We ran RPA@r2SCAN on B1 scandium monophosphide and found that its energy relative to the NiAs type structure is -95.64 meV/atom. We ran WC on SnTe (stannous telluride) [P6₃/mmc, #194] (starting prototype: wurtzite) (remark: doubtful: it includes the strain energy of another functional's geometry) and found that its energy relative to the NiAs type structure is 117.2 meV/atom. When HfPo [Fm-3m, #225] is calculated with HSE06 (remark: doubtful: it includes the strain energy of another functional's geometry), the energy relative to the NiAs type structure is 510.8 meV/atom. We ran rSCAN on CdSe [Fm-3m] (remark: doubtful: it includes the strain energy of another functional's geometry) and found that its energy relative to the NiAs type structure is -31.73 meV/atom.